{"compound": "fluorinated monoclinic HfO2(-111), with 18.3 F per nm²", "system": "O atom (bonded to 2 O) of intact adsorbed O3, coverage 0.76 per nm²", "method": "r2SCAN+rVV10", "remark": "the surface is metastable, as it has a lower form", "shortest O-O bond distance [angstrom]": 1.24, "largest bonded O–O distance [angstrom]": 1.27, "height z (z = 0 at the top heavy atom of the adsorbate-free surface) [angstrom]": 1.2}